Simulation summary

- amorphous indium gallium oxide with an atomic In:Ga ratio of 1:2, O atom (bonded to 2 In and 1 Ga; 2.96 Å from the defect) at interstitial H (charge -1; as a hydroxyl; nearest metals Ga at 2.4 Å, Ga at 2.4 Å, Ga at 2.5 Å, Ga at 2.7 Å and In at 2.9 Å): DFT-r2SCAN (remark: such values missed their lab check; a learned potential made the glass; metals trap two of the electrons, and in HSE06 such forms are almost never as stable as charge +1; includes a lasting rearrangement of the glass) NQCC C_Q for ¹⁷O 5.63 MHz, asymmetry parameter of the nuclear quadrupole interaction 0.32
- amorphous indium gallium oxide with an atomic In:Ga ratio of 1:5, O atom (bonded to 3 Ga; 2.96 Å from the defect) at an O vacancy holding one H (charge -1; as H on metal; the missing O was bonded to 1 In and 2 Ga; nearest metals Ga at 1.6 Å, In at 1.7 Å, Ga at 2.2 Å, Ga at 3.3 Å and In at 3.4 Å): DFT-r2SCAN (remark: such values missed their lab check; a learned potential made the glass; metals trap two of the electrons, and in HSE06 such forms are almost never as stable as charge +1; includes a lasting rearrangement of the glass) NQCC C_Q for ¹⁷O 5.44 MHz, asymmetry parameter of the nuclear quadrupole interaction 0.75
- amorphous gallium zinc oxide with an atomic Ga:Zn ratio of 1:5, O atom (bonded to 1 Ga and 3 Zn at 1.89 to 2.09 Å), quenched sample no. 4, free of defects: r2SCAN with semicore states (remark: such values missed their lab check; a learned potential made the glass) NQCC C_Q for ¹⁷O -0.91 MHz
- amorphous In2O3, O atom (bonded to 3 In at 2.04 to 2.11 Å) (the lower in coupling of 2 such), defect-free, quenched sample 5: LAK on r2SCAN geometries (remark: such values missed their lab check; a learned potential made the glass) NQCC C_Q for ¹⁷O 4.46 MHz
- amorphous phase of In-Ga-Zn-O with 2:3:1 cation stoichiometry, O atom (bonded to 2 In, 1 Ga and 1 Zn; 2.73 Å from the defect) at an O vacancy (charge +2; the missing O was bonded to 1 In and 2 Ga; nearest metals Ga at 2.2 Å, In at 2.2 Å, Ga at 2.8 Å, Zn at 3.0 Å and In at 3.1 Å): DFT-r2SCAN (remark: such values missed their lab check; a learned potential made the glass) NQCC C_Q for ¹⁷O 2.24 MHz, asymmetry parameter of the nuclear quadrupole interaction 0.62
- amorphous In-Ga-Zn oxide (In:Ga:Zn = 3:2:1), O atom (bonded to 2 In and 1 Ga at 1.85 to 2.20 Å), defect-free, quenched sample 7: r2SCAN with semicore states (remark: such values missed their lab check; a learned potential made the glass) NQCC C_Q for ¹⁷O -3.81 MHz
- amorphous gallium zinc oxide with an atomic Ga:Zn ratio of 2:1, O atom (bonded to 2 Ga and 1 Zn; 2.88 Å from the defect) at an O vacancy holding one H (charge -1; as H on metal; the missing O was bonded to 3 Ga; nearest metals Ga at 1.5 Å, Ga at 2.0 Å, Zn at 2.7 Å, Ga at 2.8 Å and Zn at 3.4 Å): LAK on r2SCAN geometries (remark: such values missed their lab check; a learned potential made the glass; metals trap two of the electrons) NQCC C_Q for ¹⁷O 4.21 MHz
- amorphous In-Ga-Zn oxide (In:Ga:Zn = 1:2:1), O atom (bonded to 2 In, 1 Ga and 1 Zn at 1.86 to 2.35 Å), defect-free, quenched sample 6: r2SCAN with semicore states (remark: such values missed their lab check; a learned potential made the glass) NQCC C_Q for ¹⁷O -3.49 MHz